Calculated properties

At the r2SCAN+U level, monoclinic Li2CrV3O8 in C2/m shows a capacity on filling it with Mg of 144 mAh/g and a mean voltage of filling it with Mg of 1.50 V.